Within DD-RSH-CAM, CsICl₆ (R3̄m, no. 166) is found to have a median optical transition energy of 6.785 eV. Within OFR2, scandium pyrogermanate (Fd3̄m, no. 227) is found to have a median optical transition energy of 7.989 eV. Within TPSSh, CdGeAsP (I2₁2₁2₁, no. 24) is found to have a median optical transition energy of 4.006 eV. Within r2SCAN meta-GGA, Sn₃Mg₂GeO₆ (Cm, no. 8) is found to have a median optical transition energy of 5.426 eV. zinc selenide (P4₂/mnm, no. 136) was studied in MVS, where its median optical transition energy equals 6.624 eV. Within r2SCAN meta-GGA, the cadmium hafnium titanium oxide CdHfTiO₅ (Cmc2₁, no. 36) is found to have a median optical transition energy of 7.477 eV. SrIn2S4 (I422) was studied in DD-r²SCANH, where its median optical transition energy equals 7.481 eV. GaAgMg₂Se₃S (Cm, no. 8) was studied in TASK, where its median optical transition energy equals 7.738 eV. cobalt sulfarsenide (P2₁3, no. 198) was studied in HSE06 hybrid DFT, where its median optical transition energy equals 4.535 eV. CdZnMgS₂Se (Cc, no. 9) was studied in SCAN, where its median optical transition energy equals 6.473 eV. GaAgP₂S₆ (C2, no. 5) was studied in HSE06+D3, where its median optical transition energy equals 7.036 eV. Within GGA-PBEsol, wurtz-stannite CdAg₂GeS₄ is found to have a median optical transition energy of 4.818 eV. Within GGA-PBEsol, a neutral Ga-on-Al antisite (site 2 of 3) in GaAl5As6 (P-4m2) (48-atom cell) is found to have a median optical transition energy of 4.203 eV. Within G0W0+BSE, TeSeO₄ (Pmc2₁, no. 26) is found to have a median optical transition energy of 6.759 eV. Within HSE06 hybrid DFT, the silver aluminum tin selenide AgAlSnSe₄ (Imma, no. 74) is found to have a median optical transition energy of 5.021 eV. Within SCAN+rVV10, Pb₃Mg₂Se₃Te₂ (Imm2, no. 44) is found to have a median optical transition energy of 2.781 eV. Mg3V2O8 (R-3m) was studied in HLE17, where its median optical transition energy equals 6.280 eV. Within GGA-PBEsol, the magnesium platinum oxide MgPtO₃ (R3c, no. 161) is found to have a median optical transition energy of 3.596 eV. ordered Zr₀.₂₅Ti₀.₇₅O₂ (Pm, no. 6) was studied in TASK, where its median optical transition energy equals 7.333 eV. Within GGA-PBEsol, cadmium selenide (P4₂/mnm, no. 136) is found to have a median optical transition energy of 4.301 eV. RhAsS (P2₁3, no. 198) was studied in revTPSS, where its median optical transition energy equals 3.241 eV. Al₂AgNa₃B₂S₈ (C2, no. 5) was studied in DSH, where its median optical transition energy equals 8.344 eV. Within TASK, Ag₄B₄TeSSe₆ (P1, no. 1) is found to have a median optical transition energy of 5.829 eV. Within GGA-PBEsol, SrYCuSeTe2 (Cmcm) is found to have a median optical transition energy of 3.737 eV. Within HSE06 hybrid DFT, Mg4ZnSSe4 (P1) is found to have a median optical transition energy of 7.322 eV. Hg2Be3Se3Te2 (Cm) was studied in M06-2X, where its median optical transition energy equals 8.127 eV. BaSnF6 (R-3m) was studied in r2SCAN meta-GGA, where its median optical transition energy equals 14.28 eV. thortveitite-type zinc pyrovanadate was studied in mBJ, where its median optical transition energy equals 5.949 eV. RhAsP (P2₁/c, no. 14) was studied in HSE06+BSE, where its median optical transition energy equals 3.343 eV. cubic boron arsenide was studied in GW (G0W0 from HSE06), where its median optical transition energy equals 6.655 eV. the rubidium aluminum sulfide RbAlS₂ (C2/c, no. 15) was studied in HSE06 hybrid DFT, where its median optical transition energy equals 8.540 eV. Within GGA-PBEsol, SnTeO₅ (C2/c, no. 15) is found to have a median optical transition energy of 6.506 eV.